Simulation summary

WAlS4 (Pmmm) by DFT-r2SCAN => formation energy -0.65 eV per atom
CMoV₂ (No. 63) by DFT-r2SCAN => formation energy -0.34 eV per atom
Al₂BiIn₈P₈Sb (No. 6) by vdW-DF2 => formation energy -0.24 eV per atom
BaFeLaMg₂ (No. 74), ordered variant in Imma by SCAN+rVV10 (remark: doubtful: it includes the strain energy of another functional's geometry) => formation energy 0.19 eV per atom